r²SCAN predicts that Mg6AlSn (space group P4/mmm, #123) has a nearest neighbours (Mg–Al) of 3.07 Å, a nearest neighbours (Mg–Mg) of 3.07 Å and a nearest neighbours (Mg–Sn) of 3.12 Å.

r²SCAN gives MgFeGa4 (space group Pmma, #51) a nearest neighbours (Fe–Ga) of 2.38 Å and a nearest neighbours (Mg–Fe) of 2.71 Å.

r²SCAN predicts that Rb3NaMg2Pb2 (space group Pm) has a nearest neighbours (Mg–Pb) of 2.83 Å, a nearest neighbours (Na–Pb) of 3.39 Å and a nearest neighbours (Rb–Pb) of 3.75 Å.

r2SCAN+U predicts that BaLaMnO4 (space group I4mm, #107) has a nearest neighbours (Mn–O) of 1.95 Å, a nearest neighbours (La–O) of 2.33 Å and a nearest neighbours (Ba–O) of 2.58 Å.

r²SCAN gives SrCaCuSi3 (space group Fmmm, #69) a nearest neighbours (Cu–Si) of 2.28 Å, a nearest neighbours (Ca–Si) of 3.23 Å and a nearest neighbours (Sr–Si) of 3.26 Å.

r²SCAN gives SrPt3Au9 (space group C2/m) a nearest neighbours (Pt–Au) of 2.71 Å, a nearest neighbours (Au–Au) of 2.72 Å and a nearest neighbours (Sr–Au) of 3.18 Å.

r²SCAN predicts that NaSr2DyF8 (space group I-4m2, #119) has a nearest neighbours (Dy–F) of 2.29 Å, a nearest neighbours (Na–F) of 2.47 Å and a nearest neighbours (Sr–F) of 2.48 Å.

r²SCAN predicts that CuNi6S8 (space group R-3, #148) has a nearest neighbours (Cu–S) of 2.17 Å and a nearest neighbours (Ni–S) of 2.23 Å.